non-crystalline InGaZnO$_{4}$ formed by cooling at 270 kelvin per picosecond, Zn atom (bonded to 4 O at 1.87 to 2.03 Å), quenched sample no. 1, free of defects by r2SCAN (remark: such values missed their lab check; a learned potential made the glass) -> quadrupole coupling C_Q of ⁶⁷Zn 21.8 MHz, field-gradient asymmetry η 0.67